First-principles data

## Zr2TiO6 in P42/mnm, #136
HSE06 hybrid DFT results
electronic permittivity: 4.83
lowest optical vibration at Γ: 72 cm⁻¹
highest vibration at Γ, with the longitudinal shift: 801 cm⁻¹

## KHI2 in I4/mcm, #140
r²SCANh results
electronic permittivity: 3.28
lowest optical vibration at Γ: 29 cm⁻¹
highest vibration at Γ, with the longitudinal shift: 1065 cm⁻¹